DFT results

MnP-type NiSi (101) twin boundary with Ru in place of Si, segregant areal density 0.99 nm^-2
functional: RPBE
remark: not checked against measurements; a lower structure may exist
most-stable-site segregation energy, bulk NiSi same-site reference, negative when bound: -1.18 eV